W4S9 [R3m, no. 160] by r2SCAN+D4 => mean atomic volume 21 Å³ per atom
Y3NiO6 [P21/c, no. 14] by r2SCAN+U => formation energy -3.1 eV/atom